the transition state of the gas-phase oxidative addition RhCl(PF3)2 + N2H4 → Rh(NH2)2Cl(PF3)2, singlet path | ωB97X-D3(BJ) (remark: spin-contaminated) | r_N–N (bond being broken): 2.05 Å | Mayer bond order of the breaking N-N bond: 0.55 | Rh-N distance (shorter forming bond): 1.99 Å | Rh-N Mayer bond order (shorter forming bond): 0.73 | Rh-N distance (longer forming bond): 2.21 Å | Rh-N Mayer bond order (longer forming bond): 0.59